optB88-vdW//rev-vdW-DF2 run on CpH adsorbed on Al/Co-terminated CoAl(110) (remark: the same calculation in rev-vdW-DF2 missed its lab check) finished: adsorption energy E_ads (negative = bound) = -1.82 eV, formation energy with CH4(g) and H2(g) as reference states = 4.16 eV